We ran HISS on Mn<sub>6</sub>SSe<sub>2</sub>Te<sub>3</sub> (space group Pm, #6) (lattice parameters set to Mg<sub>6</sub>SSe<sub>2</sub>Te<sub>3</sub> values) and found that its net magnetic moment μ is 2.50 μB per atom.

We ran PBEsol+SOC on Ni<sub>4</sub>PdCo (space group P2/m, #10) and found that its net magnetic moment μ is 0.80 μB per atom.

We ran HSE06 on Sn<sub>2</sub>VSe<sub>4</sub>Te<sub>2</sub> (space group C2/m, #12) (lattice parameters set to VPt<sub>2</sub>Se<sub>4</sub>Te<sub>2</sub> values) and found that its net magnetic moment μ is 0.22 μB per atom.

When CuAgTe4O10 (space group P-1) is calculated with HSE06+D3(BJ), the net magnetic moment μ is 0.00 μB per atom.

When AuPd<sub>3</sub>Fe<sub>2</sub> (space group P4/mmm, #123) is calculated with LDA, the net magnetic moment μ is 1.08 μB per atom.

We ran LDA on Pd<sub>3</sub>Co (space group P4/mmm, #123) and found that its net magnetic moment μ is 0.69 μB per atom. When Pd3Co (phase not stated) is measured, the saturation moment per atom is 0.84 μB.

We ran LDA on potassium hexafluoroosmate(V) (space group R-3m, #166) and found that its net magnetic moment μ is 0.38 μB per atom.

When iron monoboride (space group Cmcm, #63) is calculated with HSE06, the net magnetic moment μ is 1.32 μB per atom. When FeB (Pnma) is measured, the saturation moment per atom is 0.56 μB (extrapolated to 0 K).

When Zr3MnO (space group Pm-3m) is calculated with r2SCAN, the net magnetic moment μ is 0.56 μB per atom.

When Al<sub>2</sub>Cu<sub>2</sub>Ti (space group I4/mmm, #139) is calculated with WC, the net magnetic moment μ is 0.15 μB per atom.

When LiFeF4 (space group Cmmm) (-0.8% uniaxial strain along [100]) is calculated with LDA+U, the net magnetic moment μ is 0.00 μB per atom.

When IrSc<sub>4</sub>Mg<sub>3</sub> (space group P4/mmm, #123) is calculated with HSE06 (remark: doubtful), the net magnetic moment μ is 0.02 μB per atom.